Crystal; Case; Functional; Remark; Pt 4f7/2 binding energy (referenced to the Fermi level, calibrated to one measured line) [eV]; Platinum 4f7/2 core-electron binding energy shift (ΔCEBE) from the same level in the substrate [eV]
bare Pt(111) surface; "surface Pt atom (bonded to 9 Pt, and to Ga of the adsorbate; level with the adsorbate-free surface's top heavy atom; one of 3 alike) beside reacted GaEt3 (split into C2H5Ga (on Pt) and 2 × C2H5 (on Pt)), coverage 0.94 per nm²"; PBEsol ΔSCF on r²SCAN+rVV10 geometries; "its lab check passed, but had no case like this; other products may be lower"; 71.01; -0.05